Simulation summary

At the r²SCAN molecular dynamics level, one impact of a neutral 4 eV Xe atom on pristine Pt(111) (incident at 45° from the normal, on a line that passes 1.30 Å from Pt at the top and 0.93 Å from Pt at the top, slab at 0 K, depths below the host's highest atom, negative above it) (remark: one trajectory, not a mean) shows a projectile depth at 160.2 fs of -1.96 Å, a projectile depth at 172.2 fs of -1.96 Å, a projectile depth at 250.2 fs of -2.59 Å, a projectile depth at 286.2 fs of -3.01 Å, a projectile depth at 322.2 fs of -3.43 Å and a projectile depth at 394.2 fs of -4.25 Å.
According to r²SCAN molecular dynamics, one impact of a neutral 8 eV He atom on pristine W(100) (incident along the normal, on a line that passes 1.21 Å from W at the top and 1.58 Å from W at the top, slab at 0 K, depths below the host's highest atom, negative above it) (remark: one trajectory, not a mean) has a projectile depth at 0.7 fs of -3.27 Å, a projectile depth at 4 fs of -2.62 Å, a projectile depth at 7.4 fs of -1.97 Å, a projectile depth at 10.9 fs of -1.33 Å, a projectile depth at 16.1 fs of -0.61 Å and a projectile depth at 20.4 fs of -0.45 Å.